Computed values

1. an antiparallel bilayer of MoS2 in AbA BaB stacking, sites lettered from the bottom, anions in capitals: rev-vdW-DF2 (remark: not checked against measurements) frequency of the shearing vibration between rigid layers 22.1 cm-1, rigid-layer breathing mode frequency 38.4 cm-1